Calculated properties

[r2SCAN] Sr₅AsP₇ in Cm: lowest optical-branch frequency at the BZ center (negative for an imaginary mode) = 52.82 cm-1, direction-averaged optical dielectric constant = 7.997, directionally averaged long-wavelength refractive index = 2.828
[PBEsol] ordered Sn₀.₃₇₅Ge₀.₃₇₅Si₀.₂₅ in Pmm2: lowest optical-branch frequency at the BZ center (negative for an imaginary mode) = 39.01 cm-1
[r2SCAN] MoP in P-6m2: ab-plane electron-phonon resistivity at 300 K = 12.47 uOhm cm, c-axis resistivity due to electron-phonon scattering at 300 K = 9.165 uOhm cm, dimensionless electron–phonon coupling λel-ph = 0.281, electronic MFP λe (T = 300 K) = 10.64 nm
[r2SCAN] ScAl₂N₃ in I-4m2, at 5 GPa: volumetric change = -2.531 %
[PBEsol] TaTi₃CN₃ in P-6m2: lowest optical-branch frequency at the BZ center (negative for an imaginary mode) = 130.6 cm-1
[PBEsol] HfZrMn4 in F-43m: bulk elastic modulus = 206 GPa
[PET-MAD-S 1.6+D3(BJ) (machine-learned potential)] MgZrTeO₆ in P312, +1% biaxial strain in the (11-20) plane: V/N = 12 Å³/atom
[LDA (VWN)] VTa₂W₃ in P4/mmm, on the lattice of TiTa2W3: calculated bandgap = 0.0 eV